Calculated properties

When β-Pt2Si is calculated with DFT (PBE), the compression modulus is 201 GPa.